First-principles data

MgSnO3 [P21/m], uniaxial strain ∥ [010]: -2.4% | BEEF-vdW | lowest zone-center optical phonon frequency (negative if imaginary): 91.18 cm-1
CsScS2 [P63/mmc], -1.5% uniaxial strain along [1-100] | DFT-r2SCAN (remark: without LO-TO splitting) | maximum zone-center phonon frequency (no LO-TO splitting): 367 cm-1
NiAu4Ag [P4/mmm], +1.5% [100]/[001] shear strain | BEEF-vdW | N(E) within ~0.2 eV of EF: 0.480 states/eV per atom | strain-induced change in total energy: 0.556 meV atom⁻¹ | stress in shear: 0.688 GPa
LaPtIn3 [I4mm], +2% biaxial strain in the (001) plane | DFT-PBEsol | lowest zone-center optical phonon frequency (negative if imaginary): 28.22 cm-1
SnGeSiO6 [P312] | rigid-ion Morse (force field) | B0: 246 GPa
2H-SiC [P63mc], uniaxial strain ∥ [11-20]: +1% | GFN1-xTB (tight binding) | computed band gap Eg: 2.70 eV [expt.: unstrained SiC (2H, P63mc): band gap 3.3 eV (indirect)]
HfSiO4 [I41/amd], +2% equibiaxial strain in (110) | DFT-r2SCAN | strain-induced change in total energy: 9.202 meV atom⁻¹ | mean in-plane normal stress in the tension-positive convention: 6.744 GPa
AgNi2Ga [P4/mmm] | DFT-HSE06 | atomic volume: 12.9 Å^3/atom
Y3Ag2Al [P4/mmm] | BEEF-vdW | N(E) within ~0.4 eV of EF: 0.812 states/eV per atom
La2CuNiSb2 [P-6m2] | DFT-PBEsol | formation enthalpy: -0.83 eV/atom
YGaCO [R-3m] | DFT-HSE06 | formation enthalpy: -1.46 eV/atom
Ta5Pd [Cmmm] | DFT-HSE06 | N(E) within ~0.4 eV of EF: 0.681 states/eV per atom